formula, symmetry, system, theory, remark, result
GaAl3P2Sb2 (010) surface, "Cm, No. 8", 6.2 Å film, HISS, -, theoretical bandgap energy 1.04 eV
Pd3AgCu2Au2In4, "P3m1, No. 156", -, PBEsol, -, "near-Fermi-level density of states (DOS, window half-width ≈ 0.4 eV) 0.319 states/eV per atom"
Sr4IrPd, C2/c, -, PET-MAD-S 1.6 (machine-learned potential), -, lowest q = 0 optical phonon frequency ν_opt (minus sign if imaginary) -28.53 cm-1
TiW, "R3, No. 146", "Ta_W (12-fold site), 1 in 16", HSE06, -, "near-Fermi-level density of states (DOS, window half-width ≈ 0.4 eV) 0.611 states/eV per atom"
CoNiSi4, Pmmn, "(100) surface, 5.6 Å film", PBEsol, -, E_surf 1.85 J/m²
Zr4CuSe4S4, F-43m, "(001) surface, 5.2 Å film", r2SCAN, -, "near-Fermi-level density of states (DOS, window half-width ≈ 0.2 eV) 0.462 states/eV per atom"
Pb4Ge2TeSe5, "C2/m, No. 12", -, PBEsol, -, enthalpy of formation -0.38 eV per atom
HfSnS3Se, "P-1, No. 2", "N_S (site 1 of 3), 1 in 12", HSE06+D3(BJ), doubtful: it includes the strain energy of another functional's geometry, ΔE_sub 3.33 eV
YScSi (001) surface, "I4/mmm, No. 139", 7.6 Å film, PBEsol, -, E_surf 1.02 J/m²
SrPd2AsP3, Imm2, -, r2SCAN, -, crystal density 5.478 g cm⁻³; ⟨dNN⟩ 2.407 Å; lattice parameter a 5.683 Å; b-axis length 7.014 Å; length of lattice vector c 7.124 Å; average bond length from P to its 4 closest atoms 2.305 Å
AuCuNi3Sn2, "P1, No. 1", "neutral Va_Cu, 35-atom cell", optB88-vdW, -, "near-Fermi-level density of states (DOS, window half-width ≈ 0.4 eV) 0.684 states/eV per atom"
Sr4GeS5, "I4, No. 79", -, CAM-B3LYP, doubtful: the cell's symmetry or starting geometry may have kept it from a lower structure, theoretical largest gap near EF 6.189 eV; theoretical E_gap (HOMO-LUMO) 6.189 eV
CeNi2P2, "I4/mmm, No. 139", "neutral Va_Ce, 25-atom cell", optB86b-vdW, "doubtful: the average over energy may be far from the value at the Fermi level itself, and can even change the other way", "near-Fermi-level density of states (DOS, window half-width ≈ 0.4 eV) 1.517 states/eV per atom"
LaRu2Ge2 (100) surface, "I4/mmm, No. 139", 4.3 Å film, WC, doubtful: it includes the strain energy of another functional's geometry, E_surf 1.81 J/m²
Ti4CuSi4, C2/m, "neutral Si vacancy (9-fold site), 27-atom cell", r2SCAN, -, mean outward NN displacement Δr around the defect -0.021 Å; maximum host-atom displacement Δr_max 0.205 Å
Ca5Mg, "P-6m2, No. 187", -, mBEEF, -, "near-Fermi-level density of states (DOS, window half-width ≈ 0.4 eV) 1.044 states/eV per atom"
Li2O, Pnma, "(010) surface, 6.2 Å film", HSE06, -, theoretical minimum direct band gap 3.775 eV
Ga7PAs5Sb, "P1, No. 1", "Si_Ga (site 3 of 7), 1 in 14", HSE06, doubtful, ΔE_sub 1.73 eV
MnFe2PdNi2, -, "(110) film, about 7 Å thick, with Re for the outermost Mn", PBEsol, -, "near-Fermi-level density of states (DOS, window half-width ≈ 0.2 eV) 1.010 states/eV per atom; electron spin polarization in an energy window around EF -38.77 %; maximum local spin moment 3.039 μB"
ScHfSn, "P4/nmm, No. 129", -, rev-vdW-DF2, -, "near-Fermi-level density of states (DOS, window half-width ≈ 0.2 eV) 0.694 states/eV per atom"
Ag2CdGeSe3Te, "Amm2, No. 38", -, HSE06, doubtful: it includes the strain energy of another functional's geometry, enthalpy of formation -0.31 eV per atom
Eu2O2S (11-20) surface, "P-3m1, No. 164", 5.8 Å film, HISS, "doubtful: differences from other cells or methods may come from unequal k-meshes, smearings or other settings", maximum local spin moment 5.945 μB
Ir5Ge7, I4mm, "neutral Ge vacancy (site 1 of 3), 36-atom cell", vdW-DF-cx, -, "near-Fermi-level density of states (DOS, window half-width ≈ 0.4 eV) 0.366 states/eV per atom"
ScPt2Zn, "I4/mmm, No. 139", "neutral Va_Zn, 32-atom cell", r2SCAN, -, "near-Fermi-level density of states (DOS, window half-width ≈ 0.4 eV) 0.301 states/eV per atom"